First-principles data

gas-phase ion-pair formation e⁻ + ZrCl3(SMe) → ZrCl3⁺ + SMe⁻ + e⁻ / B2GP-PLYP-D3(BJ)//ωB97X-D3(BJ) (remark: not checked against measurements) / thermochemical threshold energy at 0 K 9.79 eV